Calculated properties

| Compound | Space group | Case | Functional | E_vac − E_F [eV] | experimental value |
|---|---|---|---|---|---|
| trigonal Li3YBi2 | P-3m1, No. 164 | (10-10) surface plane, 16.1 Å film | DFT-PBEsol | 3.64 | - |
| tetragonal Li2CaSi | P4/mmm, No. 123 | (110) surface plane, 7.5 Å film | PW91 | 3.11 | - |
| W2MoGe2Si4 | C2/m | (010) surface, 6.9 Å film | DFT-PBEsol | 4.38 | - |
| B20 RuGe | P213, No. 198 | (001) surface plane, 7.2 Å film | DFT-PBE | 4.61 | - |
| SnNbVS6 | Cm | sheet, 2 layers | PBE+D3(BJ) | 5.83 | - |
| ε-Ag3Sn | Pmmn | (100) surface, 9.6 Å film | DFT-PBEsol | 4.50 | - |
| CrB-type ZrPt | - | (001) surface plane, 12.8 Å film | DFT-PBEsol | 4.10 | - |
| orthorhombic CoNiAl2 | Pmma, No. 51 | (100) surface plane, 8.1 Å film | DFT-PBEsol | 4.89 | - |
| cubic TaNb3 | Fm-3m, No. 225 | (110) surface plane, 4.6 Å film | DFT-PBE | 4.62 | - |
| bcc tantalum | - | (110) surface plane, 13.9 Å film | DFT (LDA) | 4.99 | work function 4.8 eV (bcc, single crystal, (110) face, thermionic emission) |
| hexagonal Re3Co | P63/mmc, No. 194 | (10-10) surface plane, 4.6 Å film | r2SCAN+rVV10 | 4.81 | - |
| epsilon-hafnium dihydride | - | (100) surface plane, 5.2 Å film | DFT-PBEsol | 2.77 | - |
| orthorhombic TiWSi4 | F222, No. 22 | (110) surface plane, 6.1 Å film | optB88-vdW | 4.46 | - |
| tetragonal Ta2WRu | P4/mmm, No. 123 | (110) surface plane, 4.5 Å film | r2SCAN+SOC | 4.50 | - |
| CuO | - | (101) film, about 8 Å thick, with S for the outermost O | AM05 | 5.45 | - |
| Sr | - | (10-10) film, about 11 Å thick, with Ba for the outermost Sr | DFT-HSE06 | 2.33 | - |